Simulation summary

LAK on r2SCAN geometries predicts that a Ga atom (bonded to 4 O; 3.73 Å from the defect) at interstitial H (charge +1; as a hydroxyl; nearest metals In at 2.6 Å, In at 2.7 Å, Ga at 3.0 Å, Ga at 3.0 Å and Zn at 3.4 Å) in am-InGaZnO4 (remark: such values missed their lab check; a learned potential made the glass) has a C_Q(⁷¹Ga) of 20.1 MHz. DFT-r2SCAN predicts that a Ga atom (bonded to 4 O at 1.80 to 1.89 Å) in amorphous mixed oxide of indium, gallium and zinc in the atomic proportions 2:2:1 (non-defective cell, melt-quench realization 7) (remark: such values missed their lab check; a learned potential made the glass) has a C_Q(⁷¹Ga) of -14.6 MHz and an asymmetry parameter η of the electric field gradient tensor of 0.18. HSE06 on r2SCAN geometries gives a Ga atom (bonded to 4 O at 1.80 to 1.88 Å) (the lower in coupling of 2 such) in amorphous indium gallium oxide with an atomic In:Ga ratio of 1:5 (non-defective cell, melt-quench realization 1) (remark: such values missed their lab check; a learned potential made the glass) a C_Q(⁷¹Ga) of -17.2 MHz. HSE06 on r2SCAN geometries gives a Ga atom (neighbours O at 1.88, 1.91, 2.04 and 2.07 Å; H at 1.59 Å; nearest metal Ga at 2.90 Å; 1.58 Å from the defect) at an O vacancy holding one H (charge -1; as H on metal; the missing O was bonded to 3 Ga; nearest metals Ga at 1.5 Å, Ga at 1.7 Å, Ga at 1.9 Å, Ga at 3.3 Å and Ga at 3.5 Å) in amorphous gallium zinc oxide with an atomic Ga:Zn ratio of 5:1 (remark: such values missed their lab check; a learned potential made the glass; metals trap two of the electrons, and in HSE06 such forms are almost never as stable as charge +1) a C_Q(⁷¹Ga) of -23.9 MHz and an asymmetry parameter η of the electric field gradient tensor of 0.70.